First-principles data

As2Se3 (arsenic triselenide) [C2/m, #12], Cr substituting for As (CrAs), 4i Wyckoff site, 6 Se neighbours, mean distance 2.68 Å by r2SCAN+rVV10 → distance from the Cr atom to its nearest neighbour, Se (charge 0) 2.53 Å, displacement of the Cr atom from the lattice site (charge 0) 0.13 Å